DFT results

Compound	Case	Theory	Remark	E_t − E_v (0/-1), a-Si₃N₄ [eV]
an N dangling bond (backed by two Si) near the interface of SiO2 on Si3N4	3.7 Å into the amorphous Si3N4 from interface 2	r2SCAN meta-GGA	one site in one model; the glass itself may hold the carrier; the same calculation in HSE06 missed its lab check	0.56